formula, case, functional, remark, result
amorphous Ga-Zn mixed oxide with a molar Ga-to-Zn ratio of 2:1, "Zn atom (bonded to 4 O; 3.41 Å from the defect) at an O vacancy (charge +2; the missing O was bonded to 2 Ga and 1 Zn; nearest metals Zn at 2.2 Å, Ga at 2.9 Å, Ga at 3.4 Å, Ga at 3.4 Å and Zn at 3.4 Å)", LAK on r2SCAN geometries, such values missed their lab check; a learned potential made the glass; includes a lasting rearrangement of the glass, quadrupole coupling C_Q of ⁶⁷Zn 22.6 MHz
amorphous Ga-Zn mixed oxide with a molar Ga-to-Zn ratio of 1:2, "Zn atom (bonded to 4 O; 3.87 Å from the defect) at interstitial H (charge -1; as H on metal; nearest metals Zn at 1.6 Å, Zn at 1.7 Å, Zn at 2.9 Å, Zn at 3.1 Å and Ga at 3.2 Å)", HSE06 on r2SCAN geometries, such values missed their lab check; a learned potential made the glass; usually not the lowest form at this charge, quadrupole coupling C_Q of ⁶⁷Zn 25.2 MHz
amorphous In-Zn oxide (In:Zn = 1:2), "Zn atom (bonded to 4 O at 1.99 to 2.10 Å), defect-free, quenched sample 4", r2SCAN with semicore states, such values missed their lab check; a learned potential made the glass, quadrupole coupling C_Q of ⁶⁷Zn 22.1 MHz
amorphous phase of In-Ga-Zn-O with 2:1:3 cation stoichiometry, "Zn atom (bonded to 4 O at 1.93 to 2.05 Å), defect-free, quenched sample 5", r2SCAN with semicore states, such values missed their lab check; a learned potential made the glass, quadrupole coupling C_Q of ⁶⁷Zn 22.8 MHz
amorphous In-Zn oxide (In:Zn = 1:5), "Zn atom (bonded to 4 O; 3.09 Å from the defect) at interstitial H (charge +1; as a hydroxyl; nearest metals Zn at 2.2 Å, Zn at 2.3 Å, Zn at 2.5 Å, Zn at 2.8 Å and Zn at 2.9 Å)", LAK on r2SCAN geometries, such values missed their lab check; a learned potential made the glass, quadrupole coupling C_Q of ⁶⁷Zn 23.0 MHz
amorphous Ga-Zn oxide (Ga:Zn = 1:1), "Zn atom (bonded to 4 O; to 5 O without the defect; 2.35 Å from the defect) at interstitial H (charge +1; as a hydroxyl; nearest metals Zn at 2.3 Å, Zn at 2.4 Å, Zn at 2.4 Å, Zn at 2.6 Å and Ga at 3.6 Å)", LAK on r2SCAN geometries, such values missed their lab check; a learned potential made the glass, quadrupole coupling C_Q of ⁶⁷Zn -10.5 MHz
amorphous In-Zn oxide (In:Zn = 2:1), "Zn atom (bonded to 5 O; to 4 O without the defect; 3.22 Å from the defect) at an O vacancy holding one H (charge -1; as H on metal; the missing O was bonded to 3 In; nearest metals In at 1.8 Å, In at 2.0 Å, In at 3.0 Å, In at 3.5 Å and Zn at 3.5 Å)", HSE06 on r2SCAN geometries, "such values missed their lab check; a learned potential made the glass; it may ionize in a larger cell; metals trap two of the electrons, and in HSE06 such forms are almost never as stable as charge +1; includes a lasting rearrangement of the glass", quadrupole coupling C_Q of ⁶⁷Zn -18.7 MHz
amorphous In-Ga-Zn oxide (In:Ga:Zn = 1:4:1), "Zn atom (neighbours O at 1.88, 2.03, 2.03 and 2.15 Å; nearest metal Ga at 2.82 Å; 2.36 Å from the defect) at an O vacancy (charge +2; the missing O was bonded to 1 Ga and 2 Zn; nearest metals Ga at 2.2 Å, Zn at 2.4 Å, Zn at 2.6 Å, Ga at 3.2 Å and Ga at 3.5 Å)", LAK on r2SCAN geometries, such values missed their lab check; a learned potential made the glass; includes a lasting rearrangement of the glass, quadrupole coupling C_Q of ⁶⁷Zn 51.4 MHz; field-gradient asymmetry η 0.38